First-principles data

Formula, Space group, Theory, Lowest optical phonon at the zone centre (negative if imaginary) [cm⁻¹]
Ba3Au, R-3m, DFT-LDA, 23.00
Cd2ZnS2Te, Imm2, Stillinger-Weber (force field), 84.38
Zr2TiNb2N5, I4mm, DFT (PBEsol), 100.9
Au4Ag7Sb, C2/m, DFT (PBEsol), 40.80
Ba6PtS5, C2/m, PET-OMAD-S (machine-learned potential), 55.92
La3SnSb2, Immm, PET-MAD-S 1.6 (machine-learned potential), 58.11
CaLaAgTe3, P21/m, SevenNet-l3i5+D3(BJ) (machine-learned potential), 31.22
Mo2Ge3, C2/m, DFT (PBEsol), 78.80
ScSbTe, Pnma, PET-OMAD-S (machine-learned potential), 64.32
PbCuF4, C2/m, DFT (PBEsol), 83.91
CuIn2Sn2, C2/c, PET-OMAD-S (machine-learned potential), 38.69
VPtGa, I4mm, PET-OMat-S (machine-learned potential), 106.0
Ca6Mg5Al, Immm, DFT (PBEsol), 53.39
ZrNb3N4, P-6m2, SevenNet-0 (machine-learned potential), 99.60
Np2NSb, R-3m, DFT (PBEsol), 67.59
MgCu5, C2/m, DFT (PBEsol), 123.0
Sc2SbTe, P4/mmm, PET-OMAD-S (machine-learned potential), 41.51
LaIrGe, P213, DFT (PBEsol), 25.10
Hf2B3, Cmcm, PET-MAD-S 1.6 (machine-learned potential), 115.4
Sr4Ag, I4/m, PET-OMat-S (machine-learned potential), 40.30
NaIBr3, P-1, DFT (PBEsol), 31.38
Ga2SeTe2, Cc, DFT (PBEsol), 36.52
PtPd5, C2/m, MACE-MPA-0 (machine-learned potential), 92.75
ZnReF6, R-3, SevenNet-l3i5 (machine-learned potential), 98.75